Computed values

PBEsol predicts that Cd2HfTiO6 (R3) (-3% [0001] uniaxial strain) has a mean atomic volume of 12.2 Å^3/atom. PET-OMat-S (machine-learned potential) gives AuNiGa2 (P3m1) a mean atomic volume of 15.7 Å^3/atom. r2SCAN+D4 predicts that La2Te2S (R-3m) (-3% (0001) biaxial strain) has a mean atomic volume of 34.5 Å^3/atom. r2SCAN predicts that Ga2SiGeO6 (P31m) (P = 6 GPa) has a mean atomic volume of 11.6 Å^3/atom.